First-principles data

## In4AsSb2P (Pm)
PBE results
incompressibility: 43 GPa

## triclinic ordered ZrBr3.5Cl0.5 (P1, triclinic)
PET-MAD-S 1.6+D3(BJ) (machine-learned potential) results
incompressibility: 12 GPa

## orthorhombic Zr2YLaO7 (Imma, orthorhombic)
SevenNet-0+D3(BJ) (machine-learned potential) results
incompressibility: 162 GPa

## orthorhombic NiPtV (Imm2, orthorhombic)
PBE results
incompressibility: 231 GPa

## tetragonal ordered Al0.5Ga0.5As (P4/mmm, tetragonal)
PET-MAD-S 1.6 (machine-learned potential) results
incompressibility: 84 GPa

## orthorhombic ordered Sn0.5Ge0.5O2 (Cmmm, orthorhombic)
PBEsol results
incompressibility: 217 GPa

## trigonal Ta2HfC3 (P-3m1, trigonal)
PBEsol results
incompressibility: 315 GPa

## monoclinic InScYN3 (C2/m, monoclinic)
PET-OMat-S+D3(BJ) (machine-learned potential) results
incompressibility: 170 GPa

## Sn3S4Se2 (C2/m)
PET-MAD-S 1.6+D3(BJ) (machine-learned potential) results
incompressibility: 37 GPa

## A15 AuTa3
r2SCAN results
incompressibility: 216 GPa

## orthorhombic MoCr2O9 (Cmmm, orthorhombic)
PET-MAD-S 1.6 (machine-learned potential) results
incompressibility: 174 GPa

## rock-salt YBi (Fm-3m)
PBE results
incompressibility: 54 GPa

## orthorhombic InSc5N6 (Cmmm, orthorhombic)
PET-MAD-S 1.6 (machine-learned potential) results
incompressibility: 191 GPa

## Ti4CN3 (Pm-3m)
LDA results
incompressibility: 318 GPa

## monoclinic Sc2GeSiO7 (Cm, monoclinic)
MACE-MPA-0+D3(BJ) (machine-learned potential) results
incompressibility: 148 GPa

## trigonal Zn2CdTeSe2 (P3m1, trigonal)
Stillinger-Weber (force field) results
incompressibility: 66 GPa

## trigonal ordered Cd0.5Hg0.5Se0.5Te0.5 (P3m1, trigonal)
PET-OMat-S (machine-learned potential) results
incompressibility: 37 GPa

## In4Sb3P (P-43m)
MACE-MPA-0+D3(BJ) (machine-learned potential) results
incompressibility: 48 GPa

## trigonal Al6As5Sb (P3m1, trigonal)
MACE-MPA-0 (machine-learned potential) results
incompressibility: 76 GPa

## rhombohedral Ru2BiMnO6 (R3, rhombohedral)
CHGNet 0.3.0 (machine-learned potential) results
remark: doubtful: it relaxed to a cell whose proportions differ from the given one's by over 8%
incompressibility: 131 GPa

## rhombohedral ordered Mg0.4Cd0.2Zn0.4S (R3m, rhombohedral)
PET-OMat-S (machine-learned potential) results
incompressibility: 58 GPa

## monoclinic Na3BSe3 (C2/c, monoclinic)
PET-OMat-S (machine-learned potential) results
incompressibility: 16 GPa

## fcc Au
PBE results
incompressibility: 126 GPa
expt.: bulk modulus 171 GPa

## monoclinic BiAsSb2S6 (Cm, monoclinic)
rVV10 results
incompressibility: 25 GPa

## tetragonal ordered Al0.5Ga0.5Sb (P-4m2, tetragonal)
r2SCAN results
incompressibility: 55 GPa

## Fe2PtNi9 (Cmmm)
SevenNet-0 (machine-learned potential) results
incompressibility: 215 GPa

## Sr2SeS (P4/mmm)
PBEsol results
incompressibility: 49 GPa

## tetragonal NiCoFe2 (P4/mmm, tetragonal)
EAM (force field) results
incompressibility: 157 GPa

## AlNbAs2Br2 (Pm)
PBE+D3(BJ) results
incompressibility: 21 GPa

## AuIn2Sn2 (Fmm2)
PET-OMAD-S (machine-learned potential) results
remark: doubtful
incompressibility: 54 GPa

## monoclinic MoW2C3 (Cm, monoclinic)
SevenNet-l3i5 (machine-learned potential) results
incompressibility: 388 GPa

## monoclinic WCrNb5TiC4 (Pm, monoclinic)
PET-OMat-S (machine-learned potential) results
incompressibility: 226 GPa